- rhombohedral perovskite LaAlO$_{3}$, substitutional chromium impurity at the aluminum site (Cr$_{\mathrm{Al}}$), lowest formation energy configuration for each q: DD-r²SCAN (remark: rough, as the host's stress is far from linear; the supercell may bias an open shell's anisotropy; not checked against measurements) lowest diagonal component of the elastic dipole tensor in its principal axes, for charge state +2 and a Fermi level at the valence band edge (positive if it swells the crystal) 0.6 eV, intermediate principal value of the force dipole tensor (elastic dipole, positive for dilation of the crystal) in the +2 charge state, E$_{F}$ at the valence band top 1.9 eV, largest elastic dipole eigenvalue at charge +2, Fermi energy at the valence-band maximum (positive if the lattice expands) 3.0 eV